Simulation summary

Task: estimate the r2SCAN+rVV10 result for the reaction O-[C3H9Si]* + Hf(OtBu)4 → O-Hf(OtBu)3* + [C3H9Si]OtBu (Hf(OtBu)4 = tetrakis(tert-butoxo)hafnium) at a full inhibitor layer of (dimethylamino)trimethylsilane (bound by SiMe3(NMe2) + H* → SiC3H9* + C2H7N; 2.5 per nm²) on amorphous HfO₂ with 6.7 OH/nm² (1.19 nm² periodic slab model) (remark: one patch of a glass that a learned potential made).
Answer: Bader charge of the reacting Si atom at the transition state 2.98 e and Bader charge of the reacting Hf atom at the transition state 2.67 e

Task: estimate the rev-vdW-DF2 result for the CHCHC(CC)CHCHCC + O → CCHC(CC)CHCHCC + OH reaction with all species adsorbed on Ru(0001) (remark: not checked against measurements).
Answer: reaction energy with each species adsorbed separately 0.42 eV

Q: What does DFT (r2SCAN) give for a Zn atom (bonded to 4 O; 2.47 Å from the defect) at interstitial H (charge +1; as a hydroxyl; nearest metals Zn at 2.4 Å, Zn at 2.5 Å, In at 2.7 Å, Ga at 3.5 Å and In at 3.6 Å) in amorphous InGaZnO₄ with a low mass density of 5.24 g cm⁻³ (remark: not checked against measurements; a learned potential made the glass; without the cell's charged background, about 0.2 eV higher per unit of positive charge; with the core hole its sign may differ)?
A: The Zn 1s binding energy shift without final-state effects, relative to the Zn average in the defect-free film is 0.40 eV and the Zn 1s binding energy shift without final-state effects, relative to the same atom in the absence of the defect is 0.53 eV.

Q: What does a mean-field microkinetic model on r2SCAN+rVV10//rev-vdW-DF2 (worse than guessing on published processes) give for thermal ALD of Mo on Mo(110) from Mo(CH2CHCH2)4, then O2, then H2 (doses: 10 Pa for 2 s then 100 Pa for 10 s then 100 Pa for 10 s, with 5 s purges) (remark: this model missed its lab check; the precursor already loosens a ligand as it lands; the model has no sink for the precursor's carbon, so any that stays limits growth; saturation is unsure, as dense layers rebuild the surface; self-limited growth)?
A: The net GPC (Mo, 400 °C) is 1.1 atoms/nm².

Q: What does rev-vdW-DF2//r2SCAN+rVV10 give for the reaction AlMe2(OiPr) → AlC4H10O* + CH3* (AlMe2(OiPr) = isopropoxodimethylaluminium) on amorphous SiO₂ with 4.1 OH/nm² (1.45 nm² periodic slab model) (remark: r2SCAN+rVV10 missed its lab check on barriers; one patch of a glass that a learned potential made; the slab has a lower form)?
A: The ΔE‡ relative to the separated reactants is 1.93 eV.

Q: What does one-shot HSE06 on r2SCAN+rVV10 orbitals and geometries give for a slab model of the orthorhombic Pca21 Hf₀.₅Zr₀.₅O₂ (001) surface (free-standing, 6 cation layers) (polar axis c, Hf and Zr in alternate planes, at -3% biaxial strain, bare, faces named by its polarization as cut) (remark: not checked against measurements; the film left that phase as it relaxed, and what it became depends on the search)?
A: The surface excess energy per unit area, averaged over both sides and referenced to the equally strained crystal is 1.306 J/m² and the E − E_bulk(monoclinic P21/c, unstrained) is 498.8 meV per cation.

Q: What does DFT (PBEsol) give for Ag on C's site in 3C-SiC in F-43m (charge +3) (remark: from a small supercell, whose images affect the defect strongly)?
A: The separation between the silver atom and each of its 4 nearest silicon atoms is 2.31 angstrom and the Ag–Si stretching force constant for the 4 nearest Si neighbors is 10.2 eV/Å².

Q: What does harmonic transition-state theory on r2SCAN+rVV10//rev-vdW-DF2 give for the reaction IrI2* → IrI* + I* on Al/Ir-terminated IrAl(110) (remark: the same calculation in rev-vdW-DF2 missed its lab check on barriers)?
A: The decadic logarithm of the forward rate coefficient in s⁻¹ at 200 °C is 4.8, the decadic logarithm of the forward rate coefficient in s⁻¹ at 300 °C is 6.2, the decadic logarithm of the forward rate coefficient in s⁻¹ at 400 °C is 7.1 and the log10(k_rev/s⁻¹) at 300 °C, per site at unit coverages is 10.6.

Q: What does r2SCAN+rVV10 give for a C atom (in C2H6N; bonded to 3 H and N; one of 2 alike) of reacted SiH(NMe2)3 (split into C4H13N2Si (on Si) and C2H6N (on Si)) on clean (100) surface of silicon with p(2×2) ordering of buckled dimers (adsorbate coverage of 0.85 per nm²) (remark: other products may be lower)?
A: The shortest C-H bond distance is 1.09 angstrom, the d_max(C–H) is 1.11 angstrom, the C–N bond length is 1.45 angstrom and the Δz above the uppermost heavy atom of the adsorbate-free surface is 1.5 angstrom.

Task: estimate the DFT (LDA) result for tetragonal (P42/nmc) ZrO2 with Mn on 3.12% of the cation sites and compensating vacancies on 1.56% of the O sites (stress-free, one quasi-random Zr31MnO63 cell) (remark: the same calculation in r2SCAN+rVV10 missed its lab check).
Answer: average low-frequency dielectric constant at constant strain 39.6, smallest principal component of the clamped static dielectric tensor 21.3, intermediate principal clamped static permittivity ε^S 48.8 and maximum principal value of the clamped static dielectric tensor (constant strain) 48.9

Q: What does HSE06 on r2SCAN geometries give for an In atom (neighbours O at 2.07, 2.09, 2.10 and 2.14 Å; H at 1.93 Å; nearest metal Ga at 3.22 Å; 1.93 Å from the defect) at an O vacancy holding one H (charge 0; as H on metal; the missing O was bonded to 2 In and 1 Ga; nearest metals In at 1.8 Å, Ga at 1.9 Å, In at 2.4 Å, Ga at 3.2 Å and Ga at 3.3 Å) in indium gallium oxide (amorphous, 1 In per 2 Ga) (remark: a learned potential made the glass; it may ionize in a larger cell; this form is never the stable one in HSE06)?
A: The local s spin magnetization inside the PAW sphere is 0.039 electrons, the p component of the local spin magnetization in the PAW sphere is 0.029 electrons and the spin-up minus spin-down d occupation in the atom's PAW sphere is 0.011 electrons.

Task: estimate the DFT (r2SCAN) result for Pca21 Y:ZrO₂ (6.25% Y on the cation sublattice, 1.56% compensating V_O on the O sublattice, dopants filling adjacent (001) cation planes in sequence) (mechanically free Zr₃₀Y₂O₆₃ cell, single-domain switching by way of Pbcm, oxygen traversing the cation layers) (remark: not checked against measurements).
Answer: barrier height for polarization switching 153.2 meV per formula unit, total energy change on polarization reversal with the dopant configuration frozen -0.1 meV per formula unit and spontaneous polarization Ps (half the switched charge along c) 71.9 μC/cm²

Q: What does r2SCAN+rVV10 give for free-standing TiO₂ in the rutile structure (P42/mnm, (001) slab, thickness = 10 cation layers) (2 adsorbed H₂O per face in a 2×2 cell (84 Å²)) (remark: not checked against measurements)?
A: The cation-plane spacing d(1–2), numbered from the outermost plane, mean of top and bottom is 1.220 angstrom, the cation-plane spacing d(2–3), numbered from the outermost plane, mean of top and bottom is 1.695 angstrom, the cation-plane spacing d(3–4), numbered from the outermost plane, mean of top and bottom is 1.331 angstrom, the cation-plane spacing d(4–5), numbered from the outermost plane, mean of top and bottom is 1.614 angstrom and the cation-plane spacing d(5–6), numbered from the outermost plane, mean of top and bottom is 1.355 angstrom.

Task: estimate the HSE06 (relaxed in HSE06) result for amorphous indium gallium oxide (1:5 In:Ga) with one O replaced by N (O site originally coordinated by three Ga at 1.91, 2.06 and 2.07 Å and one In at 2.33 Å) (remark: a learned potential made the glass; not checked against measurements, and a related check on crystals missed; one site in one model).
Answer: charge-state transition level (+1/0) under the CBM 1.40 eV, charge-state transition level (0/−1) under the CBM 1.93 eV, charge-state transition level (+1/−1) referenced to the VBM 1.56 eV, charge-state transition level (+1/0) referenced to the VBM 1.83 eV and charge-state transition level (0/−1) referenced to the VBM 1.30 eV

Task: estimate the r2SCAN + T-matrix and Boltzmann transport result for the Au_Mg defect in B1 MgO (charge state +1, 2 unpaired electrons, free-carrier scattering neglected, defect concentration 1 × 10²⁰ cm⁻³) (remark: this method missed its lab check on dopants that give free carriers; the defect's scattering is probably a little low; leaves out scattering by the defect's spin or reorientation).
Answer: 300 K lattice thermal conductivity with phonon MFPs boundary-limited to 20 nm 16.6 W/(m K), 300 K lattice thermal conductivity with phonon MFPs boundary-limited to 100 nm 24.7 W/(m K) and 300 K lattice thermal conductivity with phonon MFPs boundary-limited to 1000 nm 30.9 W/(m K)

Q: What does r2SCAN-D4//ωB97X-D3(BJ) give for gaseous Hf(EtCp)(NMe2)2 (name: bis(dimethylamido)(ethylcyclopentadienyl)hafnium) (remark: not checked against measurements; more diffuse functions might bind the anion more)?
A: The EA (adiabatic) is 0.10 eV and the anion VDE is 0.14 eV.

Q: What does HSE06-D3(BJ)//r2SCAN+rVV10 give for the reaction Ga(C2H5)2* + F* → Ga vacancy + GaF(C2H5)2(g) at a top Ga atom (originally bonded to 3 F and 2 O) on fluorinated β-Ga₂O₃(010) with 11.6×10¹⁴ F/cm² (in-plane supercell area: 1.37 nm2) (remark: not checked against measurements; a state may be metastable; the surface is metastable, as it has a lower form)?
A: The E_des of the etch product is 3.32 eV.

Q: What does hybrid DFT (HSE06) give for the Hᵢ defect in sapphire (Al₂O₃) (charge 0, spin 1/2, about S6 symmetry, nucleus: O with 4 Al at 1.85 to 1.97 Å, 4.23 Å from the atom with the most spin, mean of 6 alike) (remark: this charge is never the stable one)?
A: The smallest-magnitude principal value of the ¹⁷O hyperfine tensor is -1.09 MHz, the ¹⁷O HFC principal value Aii (second largest in magnitude) is -1.14 MHz, the ¹⁷O A-tensor eigenvalue of largest magnitude is -2.08 MHz and the A_iso^core(¹⁷O) is 0.14 MHz.